Simulation summary

- TiGe2O6 in C2, No. 5: SCAN electron effective mass m* 1.32 m_0
- MoWO5 in Pm, No. 6: DFT-PBEsol density of electronic states g(E) within roughly 0.4 eV on either side of the Fermi level 0.333 states/eV per atom
- ScCd3 in P63/mmc, No. 194, Ta_Sc defect, 1 in every 6 substituted: PET-OMat-S (machine-learned potential) ΔE_sub 2.50 eV
- ordered Al0.75Ga0.25N in Pm-3m, No. 221, S_N defect (next to 6 Al), 1 in every 16 substituted: DFT-PBEsol (remark: doubtful) total spin magnetic moment of the cell 0.344 Bohr magnetons, largest on-site spin moment 0.017 Bohr magnetons